First-principles data

a model fitted to full electron-phonon transport (PBEsol, on bands fitted to HSE06's) run on spinel In2CdO4 (Fd-3m) finished: n-type PF_max (averaged over directions, model fitted to full electron-phonon matrix elements) = 4.6 μW/(cm K²)
a model fitted to full electron-phonon transport (PBEsol, on bands fitted to HSE06's, with spin-orbit coupling) run on chalcopyrite InLiTe2, carriers: electrons finished: n-type PF_max (averaged over directions, model fitted to full electron-phonon matrix elements) = 5.9 μW/(cm K²)
a model fitted to full electron-phonon transport (PBEsol, on bands fitted to HSE06's) run on rhombohedral AlZnPS (R3m) finished: n-type PF_max (averaged over directions, model fitted to full electron-phonon matrix elements) = 17 μW/(cm K²)
a model fitted to full electron-phonon transport (PBEsol, on bands fitted to HSE06's) run on monoclinic AlGeO3 (C2/m), carriers: electrons finished: n-type PF_max (averaged over directions, model fitted to full electron-phonon matrix elements) = 3.3 μW/(cm K²)
a model fitted to full electron-phonon transport (PBEsol, on bands fitted to HSE06's) run on trigonal CdAs2O6 (P-31m) finished: n-type PF_max (averaged over directions, model fitted to full electron-phonon matrix elements) = 3.1 μW/(cm K²)
a model fitted to full electron-phonon transport (PBEsol, on bands fitted to HSE06's, with spin-orbit coupling) run on hexagonal barium silver phosphide (BaAgP) (P63/mmc) finished: n-type PF_max (averaged over directions, model fitted to full electron-phonon matrix elements) = 15 μW/(cm K²)
a model fitted to full electron-phonon transport (PBEsol, on bands fitted to HSE06's, with spin-orbit coupling) run on tetragonal Al2MgGeN4 (I-42m) finished: n-type PF_max (averaged over directions, model fitted to full electron-phonon matrix elements) = 37 μW/(cm K²)
a model fitted to full electron-phonon transport (PBEsol, on bands fitted to HSE06's) run on PbCl2-type BaBrCl (Pnma) finished: n-type PF_max (averaged over directions, model fitted to full electron-phonon matrix elements) = 1.4 μW/(cm K²)
a model fitted to full electron-phonon transport (PBEsol, on bands fitted to HSE06's) run on monoclinic Be2Si2AsP3 (C2) finished: n-type PF_max (averaged over directions, model fitted to full electron-phonon matrix elements) = 20 μW/(cm K²)
a model fitted to full electron-phonon transport (PBEsol, on bands fitted to HSE06's) run on orthorhombic cadmium beryllium sulfide (CdBeS2) (Pna21) finished: n-type PF_max (averaged over directions, model fitted to full electron-phonon matrix elements) = 4.2 μW/(cm K²)
a model fitted to full electron-phonon transport (PBEsol, on bands fitted to HSE06's, with spin-orbit coupling) run on tetragonal Bi2OS2 (P4/nmm) finished: n-type PF_max (averaged over directions, model fitted to full electron-phonon matrix elements) = 21 μW/(cm K²)
a model fitted to full electron-phonon transport (PBEsol, on bands fitted to HSE06's) run on monoclinic sodium indium chloride (NaInCl4) (C2/m) finished: n-type PF_max (averaged over directions, model fitted to full electron-phonon matrix elements) = 1.5 μW/(cm K²)